When a random alloy of Sr0.625Ba0.375Gd2O4 in Pnma is calculated with r²SCAN, the site-averaged size of the atomic-sphere spin moment on gadolinium is 6.84 μ_B.
When a random alloy of Y0.5Gd0.5TiO3 in Pnma is calculated with r2SCAN+U, the site-averaged size of the atomic-sphere spin moment on gadolinium is 6.82 μ_B and the site-averaged size of the atomic-sphere spin moment on titanium is 0.67 μ_B.